Calculated properties

When O abstraction from adsorbed cyclo[CH(O)CHCHCHCH] by the Ir(100) surface to form Cp(ads) and O(ads) is calculated with harmonic transition-state theory on RPBE//rev-vdW-DF2, the log10(k$_f$/s⁻¹) at 200 °C is 7.0, the log10(k$_f$/s⁻¹) at 300 °C is 8.1, the log10(k$_f$/s⁻¹) at 400 °C is 8.9 and the log10 of the reverse rate constant in s⁻¹ at 300 °C, per site at unit coverages is -0.4.
We ran transition-state theory on RPBE on a single W adatom on one layer of pseudomorphic Ru on Mo(110) (remark: not checked against measurements; probably depends on the cell's size; the added element's arrangement is assumed; the prefactor is assumed, and may be tenfold off) and found that its adatom hop rate per path along the easy diffusion direction at 25 °C is 15 s⁻¹, its adatom hop rate per path along the easy diffusion direction at 100 °C is 4100 s⁻¹, its adatom hop rate per path along the easy diffusion direction at 250 °C is 2.6e+06 s⁻¹ and its adatom hop rate per path along the easy diffusion direction at 400 °C is 1e+08 s⁻¹.
When the reaction Ga-O + NH3 → Ga-NH2 + H-O of one molecule with one Ga-O bond in amorphous InGaZnO4 (at one 1.84 Å bond picked as typical, with the attacked Ga bonded to 4 O, and the leaving O to 2 Ga and 1 Zn at angles of 118° and 122° to the bond) is calculated with r²SCAN+rVV10 (remark: a learned potential made the glass; other bonds change too; the attacked bond doesn't fully break), the zero-point energy correction to the reaction energy (relative to the free gas and the empty glass) is 0.11 eV.
We ran rev-vdW-DF2 on one Zr atom filling a single Si vacancy in the uppermost plane of the Co/Si-terminated CoSi (100) facet (remark: this method missed its lab check on pure metals) and found that its energy of the impurity at this site relative to the same kind of site 4.4 Å deep (negative means more stable here) is -1.32 eV.
When a Si vacancy with added 2 H near the interface of HfO2/SiO2 on Si0.75Ge0.25(001) strained to Si (distance into Si$_{0.75}$Ge$_{0.25}$ from interface 1: 3.1 Å (upper (001) face of Si$_{0.75}$Ge$_{0.25}$, SiO$_2$ overlayer)) is calculated with hybrid DFT (HSE06) (remark: one site in one model; not checked against measurements), the binding energy (positive if bound) relative to 2 separate atoms of interstitial H 6.6 Å into the Si0.75Ge0.25 (Fermi level at the VBM of Si0.75Ge0.25) is 4.04 eV.
When a pair made of a vacancy on the C sublattice and a vanadium atom occupying a Si lattice site in 4H-carborundum (4H polytype, q = 0, S = 1/2, C(h)–Si(h) pair, ≈Cs point group) is calculated with r²SCAN on HSE06 geometries, the sum of C atomic spin populations is -0.04 electrons, the sum of Si atomic spin populations is -0.07 electrons and the sum of V atomic spin populations is 1.11 electrons.
When B trapped at a vacancy of Al in AuAl2 [Fm-3m] (B next to 7 Al and 1 Au, one Au atom moved from its own site to a site of Al) is calculated with DFT (r2SCAN) (remark: rough, from a coarse k-mesh), the defect relaxation volume is -12.6 Å3.
When the reaction Si2H6* + Cl* → SiH3SiH2* + HCl* on Ru/Si-terminated CsCl-type RuSi(110) precovered with 7.2 Cl per nm² (0.97 nm² cell) is calculated with r²SCAN+rVV10//rev-vdW-DF2 (remark: the same calculation in rev-vdW-DF2 missed its lab check on clean surfaces' barriers; the barrier may be far too high, as the path may not begin at the reactant's lowest pose; the layer rearranges into a higher form than its reference, and a lower one may exist; it binds differently on the clean surface), the ΔE$_{TS}$ relative to the clean surface (gas-phase reference for both) is 2.35 eV.
We ran DFT-PBEsol on interstitial C at the coincidence interface of NiAl(110) with O-terminated α-quartz SiO$_2$(0001) (Γ = 1/1.74 atoms/nm², 15:8 interface supercell, twisted by 30°, SiO$_2$ lattice strained 2.9% and 0.8%) (remark: the same calculation in r2SCAN missed its lab check; an idealized interface, with no sites tried inside the SiO2; the partner has distorted; the fracture surfaces are metastable; the conductor would break within itself first; the bare oxygen-rich face may have a lower form) and found that its change in ideal work of separation per segregant atom, Rice-Wang thermodynamic model, segregant on the NiAl fracture surface (negative if embrittling) is -0.41 eV.
When vacancy-mediated migration of Co in rhodium aluminide [#221] (substitutional on the Al site, paired with an Al vacancy, chemical potentials limited by the elemental phases or spontaneous vacancy formation, competing compounds neglected) is calculated with RPBE on r²SCAN geometries (remark: the same calculation in r2SCAN missed its lab check; diffusion in real samples may be far faster), the E$_a$ for diffusion, equilibrium c$_v$, Rh-rich is 2.38 eV and the E$_a$ for diffusion, equilibrium c$_v$, Al-rich is 3.96 eV.
We ran G0W0@ωB97X-D3(BJ)//ωB97X-D3(BJ) on gaseous [CuI]2 (name: copper monoiodide dimer) (remark: not checked against measurements) and found that its electron binding energy of occupied level 13, numbered downward from the highest with degenerate levels taken together is 12.3 eV and its electron binding energy of occupied level 14, numbered downward from the highest with degenerate levels taken together is 20.8 eV.
When the transition state of the gas-phase ligand exchange Rh(Me-amd)(CO)2 + GeH4 → RhH(CO)2 + GeH3N(C(CH3)(NCH3))(CH3) (singlet path; Me-amd: N,N'-dimethylacetamidinate) is calculated with ωB97X-D3(BJ), the interatomic distance R(Ge-N) of the incipient bond is 2.69 Å and the Mayer bond order between the bond-forming Ge and N atoms is 0.13.
We ran r²SCAN+rVV10//rev-vdW-DF2 on the reaction Co(CH$_2$CHCH$_2$)(CO)$_3$* + H* → Co(CO)$_3$* + CH$_3$CHCH$_2$* on Si-terminated CoSi$_2$(111) precovered with 8.1 H per nm² (in-plane cell area 1.49 nm²) (remark: the same calculation in rev-vdW-DF2 missed its lab check on clean surfaces' barriers; the layer has a lower arrangement that the search missed; the barrier may be far too high, as the path may not begin at the reactant's lowest pose; the clean surface's value is doubtful; only an estimate, as no saddle converged; it binds differently on the clean surface; the clean surface's cell may differ in width) and found that its ΔE$_{TS}$ relative to the clean surface (gas-phase reference for both) is 0.31 eV.
We ran HSE06 on r²SCAN geometries on an O atom (bonded to 4 Zn; 3.64 Å from the defect) at interstitial H (charge +1; as a hydroxyl; nearest metals Zn at 2.4 Å, Zn at 2.4 Å, Zn at 2.5 Å, Zn at 2.6 Å and Zn at 2.8 Å) in gallium zinc oxide (amorphous, 1 Ga per 5 Zn) (remark: such values missed their lab check; a learned potential made the glass; includes a lasting rearrangement of the glass) and found that its ¹⁷O quadrupole coupling C_Q (eQV_zz/h) is 1.51 MHz.
We ran hybrid DFT (HSE06) on a pair made of a Zn atom occupying an Al lattice site and a F atom occupying an O lattice site in sapphire (aluminium oxide) (charge -1, spin 1/2, about C1 symmetry, nucleus: Zn with 3 O at 1.93 to 2.24 Å and 1 F at 2.06 Å, part of the defect and with the most spin) (remark: this charge is never the stable one) and found that its ⁶⁷Zn quadrupolar coupling constant C$_Q$ is 19.8 MHz, its asymmetry parameter of the electric-field-gradient (EFG) tensor is 0.79, its spin-up minus spin-down electron count in the atom's Voronoi cell is 0.224 electrons, its s-orbital spin population in the atom's PAW sphere is 0.095 electrons, its site-projected net spin of p character (PAW sphere) is 0.038 electrons and its d contribution to the site's PAW-sphere spin magnetisation is 0.005 electrons.
When ZrCp(NMe2)3 adsorbed on bare rutile SnO2(110) (0.78 intact molecules per nm²) is calculated with r²SCAN+rVV10 (remark: not checked against measurements; partly dissociated, with a bond stretched by over 18%; depends on the slab's thickness), the adsorption energy, defined as E(adsorbate/surface) − E(surface) − E(free adsorbate) is -3.33 eV.
We ran LAK on r²SCAN geometries on heavily Cd-doped InAlP$_2$ (P-4m2) with 6.25% substitution on the Al sublattice (6.8×10²⁰ cm⁻³) (atomically ordered alloy, neutral dopants on a regular lattice, r2SCAN cell of the dopant-free crystal, SOC off) (remark: the same calculation in HSE06 missed its lab check) and found that its hole optical effective mass along c from the rigid bands of the pristine host at equal carrier density is 0.775 m0 and its optical effective mass perpendicular to the c axis of the undoped host in the rigid-band approximation at the same hole concentration is 0.668 m0.
When the etch step *Ta + *OH + HI(g) → *Ta-I + H2O(g) (HI turning OH into H2O) on amorphous Ta$_2$O$_5$ with a surface OH concentration of 4.7 × 10¹⁴ cm⁻² (site Ta initially bonded to O at 1.86, 1.90, 1.93, 1.97, 2.16 and 2.17 Å, 1.27 nm² cell) is calculated with r²SCAN+rVV10 (remark: not checked against measurements; a better way to the gas may need less; one patch of a glass that a learned potential made; the surface is metastable, as it has a lower form), the desorption energy E$_{des}$ of the volatile product is 0.26 eV.
We ran HSE06-D3(BJ)//r²SCAN+rVV10 on the reaction Si-H* + Sn(NMe2)4 → Si-Sn(NMe2)3* + HNMe2 (ligand exchange on a hydrogen-ended surface) on H-terminated Si$_{0.5}$Ge$_{0.5}$(100)-(2×1) with one H per dimer atom (A = 1.22 nm² per surface cell) (remark: not checked against measurements; one random arrangement of the alloy) and found that its binding energy before reaction (negative if bound) is -0.83 eV, its reaction energy after desorption of the gaseous product, relative to the separated reactants is -1.11 eV, its reaction energy for the lowest-energy site found, between separated reactants and separated products is -1.45 eV and its E$_{rxn}$ with the gaseous product still adsorbed, relative to the separated reactants is -0.91 eV.
We ran transition-state theory on HSE06-D3(BJ)//r²SCAN+rVV10 on the reaction Zn-O-H* + ZrCl4 → Zn-O-ZrCl3* + HCl (next cycle's ligand exchange; following O-H* + ZnMe2 → O-ZnMe* + CH4 and then O-ZnMe* + H2O → O-Zn(OH)* + CH4; the grafted Zn is bonded to one O and one OH of the surface) on α-cristobalite SiO$_2$(101) slab with 4.9 single Si–OH groups per square nanometer of surface (in-plane supercell area of 1.63 nm²) (remark: r2SCAN+rVV10 missed its lab check on barriers; the products lie above the transition state) and found that its log10 of the first-order rate constant in s⁻¹ for barrier crossing from the adsorbed state at 100 °C is -1.2, its log10 of the first-order rate constant in s⁻¹ for barrier crossing from the adsorbed state at 200 °C is 1.9, its log10 of the first-order rate constant in s⁻¹ for barrier crossing from the adsorbed state at 300 °C is 3.9 and its log10 of the first-order rate constant in s⁻¹ for barrier crossing from the adsorbed state at 400 °C is 5.3.
When the gas-phase dissociative ionization e⁻ + MgCp(vinyl) → Mg(vinyl) + Cp⁺ + 2 e⁻ is calculated with CCSD(T)//ωB97X-D3(BJ) (remark: not checked against measurements), the thermodynamic threshold (T = 0 K) is 12.13 eV.
When a pair made of an O self-interstitial and a Sn atom occupying a Hf lattice site in monoclinic hafnium dioxide (charge -1, spin 1/2, about C1 symmetry, nucleus: Sn with 7 O at 2.03 to 2.29 Å, part of the defect, 3.62 Å from the atom with the most spin) is calculated with hybrid DFT (HSE06) (remark: this charge is never the stable one), the spin-up minus spin-down electron count in the atom's Voronoi cell is 0.000 electrons.
We ran harmonic transition-state theory on RPBE//rev-vdW-DF2 on WBr5* dissociation to WBr4* + Br* on the (112) face of Si-terminated tetragonal WSi2 carrying 3.2 N(CH3)2 per nm² (1.24 nm² cell) (remark: the barrier may be too high, as the path starts above the reactants' lowest state; the surface itself rearranges; the layer rearranges into a higher form than its reference, and a lower one may exist; may be too fast, as any rise to the separated fragments isn't counted) and found that its log10 of the reactive sticking probability at 300 °C, assuming no blocking by the layer is -26.5.
We ran RPBE//rev-vdW-DF2 on the reaction HCOOH* → COOH* + H* on Ru(0001) precovered with 1.3 chd per nm² (1.59 nm² cell, chd: 1,3-cyclohexadiene) (remark: the search may have missed a lower arrangement of the layer; the clean surface's cell may differ in width) and found that its ΔE$_{TS}$ relative to the clean surface (gas-phase reference for both) is 0.05 eV.
We ran PBEsol on HSE06 geometries on a pair made of a Ti atom occupying a Zr lattice site and a Hf atom occupying a Zr lattice site in m-zirconium oxide (charge -1, spin 1/2, about C1 symmetry, nucleus: Zr with 7 O at 2.06 to 2.29 Å, 3.43 Å from the atom with the most spin) (remark: not checked against measurements) and found that its e²qQ/h (⁹¹Zr) is -19.2 MHz.
When an ordered monolayer of the sulfonic acid C12H26O3S (R-SO3H → RSO3* + H*, R = dodecyl, H* on a surface anion) on bare rutile TiO$_2$(110) is calculated with r²SCAN+rVV10 on rev-vdW-DF2 geometries (remark: this kind of calculation missed its lab check; sensitive to the slab's thickness; at one density or more, not every molecule is bonded to the surface; at one density or more, protons moved, so the layer isn't quite the equation's product), the most stable coverage by energy per molecule (among 2.61, 3.49 and 5.23) is 2.61 molecules/nm².
When a 4-atom Zn cluster on bare cubic TaN(100), distorted (unreacted with the surface) is calculated with r²SCAN+rVV10 (remark: this method missed its lab check; the slab's magnetism may be an artefact; a soft, vacancy-free slab, unlike the real crystal), the E$_{upright}$/heaped − E$_{flat}$ is 0.38 eV.
We ran TASK on r²SCAN geometries on AlSb (F-43m) with Sn on 3.12% of the Al sites (5.4×10²⁰ cm⁻³) (periodic array of neutral dopants, at the undoped r2SCAN+rVV10 lattice, no spin-orbit coupling) (remark: not checked against measurements) and found that its Sn contribution to the conduction band minimum is 4.5 % and its exchange splitting of the conduction band minimum (minority minus majority spin) is 0.032 eV.
When a pair made of a vacancy on the N sublattice and a Hf atom occupying a Si lattice site in β-trisilicon tetranitride (lowest formation energy configuration for each q) is calculated with hybrid DFT (HSE06) (remark: the supercell may bias an open shell's anisotropy; not checked against measurements), the strain derivative of the formation energy in charge state 0 under tensile biaxial strain in the (001) plane is -164 meV/%, the strain derivative of the defect formation energy for uniaxial stress along [100] (tensile strain positive), charge state 0, minimum over defect orientations is -61 meV/% and the strain derivative of the defect formation energy for uniaxial stress along [100] (tensile strain positive), charge state 0, maximum over defect orientations is -30 meV/%.
We ran ωB97M-V/SMD//B3LYP-D4 on the first intermediate in the aqueous cleavage of the Si-O bond of Si(OSiH3)(OH)F-OSiH3 (a cluster model of SiO2) by two HF (3 further explicit waters, etchant at 1 mol/L, its parts already together, associative path; at this point: adduct) and found that its Wiberg index of the scissile Si–O bond to the leaving group is 0.66, its partial charge on the central Si from IAO population analysis is 1.94 e and its IAO partial charge of the leaving oxygen atom is -1.01 e.
When vacancy-mediated migration of K in niobium(IV) carbide [#225] (substitutional on the Nb site, paired with V_Nb) is calculated with PBEsol on r²SCAN geometries (remark: the same calculation in r2SCAN missed its lab check; the ideal crystal is unstable in this method; may not be converged with the cell's size; an upper bound), the activation energy of diffusion at a fixed vacancy concentration is 3.39 eV.
We ran hybrid DFT (HSE06) on Sn on Ga's site near the interface of amorphous Al2O3 on amorphous InGa3Zn2O8 (0.7 Å into the amorphous InGa3Zn2O8 from interface 1, at a site bonded to 4 O) (remark: one site in one model) and found that its spin-only total magnetic moment of the supercell, charge state +1 is 0.00 μB, its shortest bond distance from the Sn atom, to a neighbouring O, charge state +1 is 1.938 Å and its net atomic charge on the Sn atom from IAO population analysis, charge state +1 is 1.79 e.